Simulation summary

According to r2SCAN with HSE06 band edges, C on O's site in scheelite-type SrMoO4 [I41/a] (remark: further charges may be stable) has an unpaired electron count at charge +4 of 0.00, an unpaired electron count at charge +3 of 1, an unpaired electron count at charge +2 of 0.00, an unpaired electron count at charge +1 of 1, an unpaired electron count at charge 0 of 0.00 and an unpaired electron count at charge -1 of 1. According to r2SCAN meta-GGA, the Zn2AgPt3 (001) surface [P4/mmm] (Ag termination above Pt) has a work function of 4.39 eV.